NbS2 (space group P63/mmc); rVV10; density of states N(E) averaged over approximately E_F ± 0.4 eV: 0.615 states/eV per atom
KGaBr6 (space group P1), -3% uniaxial strain along [001]; r2SCANh; calculated minimum direct band gap: 3.224 eV